Calculated properties

* 4H-carborundum, (As_Si–Mg_Si) defect complex: HSE06 (remark: shallow levels aren't counted) highest stable charge 1 e, lowest stable charge -1 e
* Zr3S in Cmcm, (001) surface, ending in ZrS over Zr and, on the other side, ending in Zr over Zr: r2SCAN mean surface energy 1.73 J/m², mean tensile surface stress averaged over directions 1.9 N/m